low-cristobalite SiO<sub>2</sub>(101) (single-silanol coverage: 4.9 nm⁻²), band of the O-H stretch of hydrogen-bonded OH bonded to Ge (mixed with the O-H stretch of hydrogen-bonded OH bonded to Si; the lower in wavenumber of 2 such; one mode per cell) at the reacting site before the step Ge-O-H* + HfCl4 → Ge-O-HfCl3* + HCl (earlier: GeCl4 binds at O-H and loses Cl as HCl, then H2O replaces the grafted group's Cl with OH, releasing HCl (three times)), cell area 1.6 nm² by r2SCAN+rVV10 (remark: such values missed their lab check in r2SCAN+rVV10) => harmonic frequency 3361 cm^-1, harmonic freq. (deuterated, H → D) 2451 cm^-1